First-principles data

tetradymite-type Sb2SeTe2, Ti on the Sb site (Ti_Sb), 3.85% Ti | PBE+D3(BJ) (remark: doubtful: the moment doesn't fit the electron count, so bands are partly filled on this k-mesh) | net spin moment of the cell 0.750 μB | largest spin moment on one atom 0.550 μB
ordered AgCl0.5Br0.5 in R-3m, rhombohedral, Hg on the Ag site (Hg_Ag), 1 in 14 | PBEsol | net spin moment of the cell 0.917 μB | largest spin moment on one atom 0.261 μB
TaNbO5 in Pm, monoclinic, neutral Ta vacancy (V_Ta), 28-atom cell | PBE (remark: doubtful: the moment doesn't fit the electron count, so bands are partly filled on this k-mesh) | net spin moment of the cell 4.592 μB | largest spin moment on one atom 0.871 μB
AgAlTe2 in I-42d, Ge substituting for Al, 1 in 10 | r2SCAN+D3(BJ)-ATM | net spin moment of the cell 0.913 μB | largest spin moment on one atom 0.104 μB
CaZnPI in R3m, rhombohedral, neutral Zn vacancy (V_Zn), 28-atom cell | LDA (remark: doubtful) | net spin moment of the cell 0.170 μB | largest spin moment on one atom 0.043 μB
2H-copper aluminum dioxide, neutral Al vacancy (V_Al), 32-atom cell | PBEsol (remark: doubtful) | net spin moment of the cell 2.999 μB
A-type yttrium sesquioxide in P-3m1, trigonal, N on the O site (N_O) (6-fold site), 11.1% N | PBEsol | net spin moment of the cell 1 μB | largest spin moment on one atom 0.687 μB
ordered InTe0.5Se0.25S0.25 in P3m1, trigonal, Bi on the Te site (Bi_Te) (site 1 of 2), under -1% of biaxial strain in the (0001) plane (on the ordered crystal's own axes), 1 in 8 | PBE+D3 (remark: doubtful: the moment doesn't fit the electron count, so bands are partly filled on this k-mesh) | net spin moment of the cell 0.556 μB | largest spin moment on one atom 0.304 μB